First-principles data

Within GFN1-xTB (tight binding), InGa4AlAs6 in P3m1 is found to have a G_Hill of 25.60 GPa, an E_VRH of 67.21 GPa, a C11 of 96.66 GPa, a C12 of 44.41 GPa, a C13 of 33.17 GPa and a C33 of 124.8 GPa.
Within GGA-PBEsol, PbGe4 in I-4m2 (+1.2% isotropic strain within the (001) plane) is found to have a lattice parameter a of 4.230 Å, a lattice parameter c of 29.64 Å, a crystallographic density Dx of 6.235 g/cm³, a mean nearest-neighbour distance of 2.548 Å, a min. Pb–1NN distance of 2.692 Å and a distance from lead to the furthest atom in its first coordination sphere of 2.694 Å.
Within GGA-PBEsol, a 2D slab of HfSSe is found to have a theoretical bandgap energy of 0.5 eV.
Within GGA-PBE, Pt10In2CSe in Pmmm is found to have a heat of formation of 0.0 eV per atom.
Within GGA-PBE, sodium oxide in Pn-3m (remark: without LO-TO splitting) is found to have a highest-frequency Γ mode without LO–TO splitting of 419 cm^-1.
Within r2SCAN meta-GGA, ordered Ge0.5Si0.5O2 in P21 (remark: doubtful: it includes the strain energy of another functional's geometry) is found to have a heat of formation of -2.4 eV per atom.
Cd2In2O5 in P63/mmc was studied in MACE-MPA-0 (machine-learned potential), where its cell volume per atom equals 15 Å3/atom.
A 2D slab of PtZrTiS6 (at the lattice parameters of HfZrTiS6) was studied in GGA-PBE, where its ionization potential (IP) equals 6.4 eV.